Computed values

formula; system; theory; remark; ¹⁷O quadrupolar coupling constant C_Q [MHz]
amorphous In-Ga mixed oxide with a molar In-to-Ga ratio of 1:5; "O atom (bonded to 1 In and 2 Ga; 3.42 Å from the defect) at an O vacancy with one H 3.0 Å away (charge -1; as H on metal; the missing O was bonded to 3 Ga; the metals nearest to the vacant site are Ga at 1.4 Å, Ga at 1.7 Å, Ga at 2.2 Å, Ga at 3.5 Å and Ga at 3.5 Å)"; HSE06 on r2SCAN geometries; "such values missed their lab check; a learned potential made the glass; metals trap two of the electrons, and in HSE06 such forms are almost never as stable as charge +1; includes a lasting rearrangement of the glass"; 4.66
amorphous 1:3:6 indium-gallium-zinc oxide; "O atom (bonded to 2 In and 2 Zn; 2.84 Å from the defect) at interstitial H (charge -1; as H on metal; nearest metals In at 1.8 Å, Zn at 1.9 Å, Zn at 2.5 Å, Zn at 3.0 Å and Zn at 3.0 Å)"; HSE06 on r2SCAN geometries; "such values missed their lab check; a learned potential made the glass; usually not the lowest form at this charge"; -2.63